- NbGe3 [F222]: DFT-r2SCAN average volume per atom 17 A^3/atom
- CuGa2RhS5 [Cmc2_1]: r2SCAN+rVV10 average volume per atom 19 A^3/atom
- K3MoN3 [Cmcm]: DFT-r2SCAN average volume per atom 20 A^3/atom
- NbFe2 [P6_3/mmc]: r2SCAN+rVV10 average volume per atom 14 A^3/atom
- SrZnAl2S5 [P212121]: DFT-r2SCAN average volume per atom 23 A^3/atom
- Pb2BiInTeSe3 [Pmmm]: r2SCAN+rVV10 average volume per atom 29 A^3/atom
- BaGeO2(SO4) [P2_1/m]: DFT-r2SCAN average volume per atom 14 A^3/atom
- Cr3Mn3In2 [P-4m2]: DFT-r2SCAN average volume per atom 17 A^3/atom
- CuP3Se2S6 [P2_12_12]: DFT-r2SCAN average volume per atom 23 A^3/atom
- NaAlTe2 [C2/c]: DFT-r2SCAN average volume per atom 31 A^3/atom
- MgNi2Bi [R3m]: r2SCAN+rVV10 average volume per atom 18 A^3/atom
- YCo4Si [P-6m2]: DFT-r2SCAN average volume per atom 14 A^3/atom
- HfMnB4 [P6/mmm]: DFT-r2SCAN average volume per atom 9 A^3/atom
- Sc6Ni8Ir8Si7 [Fm-3m]: DFT-r2SCAN average volume per atom 14 A^3/atom
- L21 Pd2TiIn: DFT-r2SCAN average volume per atom 16 A^3/atom
- BiCoGaO6 [P1]: r2SCAN+U+rVV10 average volume per atom 13 A^3/atom
- TiPdAuIn [F-43m]: DFT-r2SCAN average volume per atom 17 A^3/atom
- Y3O5 [C2]: DFT-r2SCAN average volume per atom 15 A^3/atom
- BaMnTaO5 [C2/m]: r2SCAN+U average volume per atom 13 A^3/atom
- BaV2Sb2 [Pm]: DFT-r2SCAN average volume per atom 27 A^3/atom
- NiPdF4 [P2_1/c]: r2SCAN+U average volume per atom 12 A^3/atom
- Ti2ReO6 [Pbcn]: DFT-r2SCAN average volume per atom 10 A^3/atom
- Rh4O3 [R32]: DFT-r2SCAN average volume per atom 12 A^3/atom
- ScVWO7 [P1]: r2SCAN+rVV10 average volume per atom 13 A^3/atom